Simulation summary

When In9B in P-3m1 is calculated with DFT-r2SCAN, the ρ is 7.09 g/cm3, the cohesive energy is 2.73 eV atom⁻¹ and the total DOS at the Fermi energy is 0.40 per eV per atom.
We ran r2SCAN+rVV10 on Mn2InGaAl2Te6Se2 in Pm and found that its ρ is 4.99 g/cm3, its E_hull (compound itself excluded from the hull) is 43 meV/atom and its cohesive energy is 3.46 eV atom⁻¹.
When hexagonal PaNi2Al3 in P6/mmm, hexagonal is calculated with DFT-r2SCAN, the ρ is 7.67 g/cm3, the E_hull (compound itself excluded from the hull) is -43 meV/atom, the cohesive energy is 5.01 eV atom⁻¹ and the total DOS at the Fermi energy is 0.48 per eV per atom.
We ran DFT-r2SCAN on trigonal Sr2Ga2Ta2O9 in P-3m1, trigonal and found that its ρ is 7.27 g/cm3, its E_hull (compound itself excluded from the hull) is 121 meV/atom and its cohesive energy is 6.15 eV atom⁻¹.
When Zn2V2O7 in P-1 is calculated with DFT-r2SCAN, the ρ is 4.06 g/cm3 and the cohesive energy is 5.16 eV atom⁻¹.
We ran r2SCAN+U on orthorhombic CuSiO3 in Pnma, orthorhombic and found that its ρ is 3.97 g/cm3 and its E_hull (compound itself excluded from the hull) is 29 meV/atom.
When orthorhombic BaWF8 in Pmmn, orthorhombic is calculated with DFT-r2SCAN, the ρ is 6.05 g/cm3, the E_hull (compound itself excluded from the hull) is -46 meV/atom and the cohesive energy is 5.03 eV atom⁻¹.
We ran r2SCAN+rVV10 on Mg3Rh2Sb4 in P3m1 and found that its ρ is 6.45 g/cm3, its E_hull (compound itself excluded from the hull) is 80 meV/atom, its cohesive energy is 3.60 eV atom⁻¹ and its total DOS at the Fermi energy is 0.22 per eV per atom.
When triclinic Y6TiF22 in P-1, triclinic is calculated with r2SCAN+rVV10, the ρ is 4.50 g/cm3, the E_hull (compound itself excluded from the hull) is 45 meV/atom and the cohesive energy is 6.09 eV atom⁻¹.
We ran r2SCAN+rVV10 on tetragonal Co3MnSe4 in P-42m, tetragonal and found that its ρ is 5.68 g/cm3, its E_hull (compound itself excluded from the hull) is 111 meV/atom, its cohesive energy is 4.00 eV atom⁻¹ and its total DOS at the Fermi energy is 0.34 per eV per atom.
When tetragonal ZnFeScO4 in P4_122, tetragonal is calculated with r2SCAN+U, the ρ is 4.84 g/cm3.
When orthorhombic Li2BaGe in Pmmn, orthorhombic is calculated with DFT-r2SCAN, the ρ is 3.70 g/cm3, the E_hull (compound itself excluded from the hull) is -22 meV/atom, the cohesive energy is 2.74 eV atom⁻¹ and the total DOS at the Fermi energy is 0.08 per eV per atom.
We ran HSEsol on tetragonal HgIn2GeAs4 in I-42m, tetragonal and found that its ρ is 6.38 g/cm3 and its E_hull (compound itself excluded from the hull) is 13 meV/atom.
When orthorhombic FeRuO4 in Pnc2, orthorhombic is calculated with DFT-r2SCAN, the ρ is 5.99 g/cm3, the E_hull (compound itself excluded from the hull) is -12 meV/atom and the cohesive energy is 5.06 eV atom⁻¹.
When triclinic La2SiN2S2 in P-1, triclinic is calculated with r2SCAN+rVV10, the ρ is 4.84 g/cm3, the E_hull (compound itself excluded from the hull) is 106 meV/atom and the cohesive energy is 6.10 eV atom⁻¹.
We ran DFT-r2SCAN on rhombohedral YNbF6 in R3, rhombohedral and found that its ρ is 4.67 g/cm3, its E_hull (compound itself excluded from the hull) is 129 meV/atom and its cohesive energy is 5.65 eV atom⁻¹.